Computed values

Sc3Au4In [P4/mmm] by r2SCAN → bare intraband plasma frequency ħω_p 4.89 eV, lowest plasmon frequency 11.81 eV, plasmonic quality factor −ε1/ε2 at 633 nm 0.21, percentage of solar radiation absorbed by an opaque slab 41 %, VLT (10 nm film) 39 %, spectral extent of optical hyperbolicity 0.00 eV
Sc3Ru4In [R-3m] by r2SCAN → rigidity modulus 69.4 GPa, Young's modulus E 182 GPa, Poisson's coefficient ν 0.31, mass density 8.32 g/cm^3, incompressibility K 160 GPa, elastic anisotropy (universal index) 0.01
Al3Zn6Ag [P-3m1] by r2SCAN → mean atoms-in-molecules (AIM) basin volume for Ag 16.9 Å^3, mean atoms-in-molecules (AIM) basin volume for Zn 15.8 Å^3, mean atoms-in-molecules (AIM) basin volume for Al 13.4 Å^3
GaLiPo2 [I-42d] by r2SCAN+rVV10 → energy above the hull (EAH) 18 meV/atom, E_coh 2.87 eV/atom, mass density 6.34 g/cm^3, E_form (SOC) -0.406 eV/atom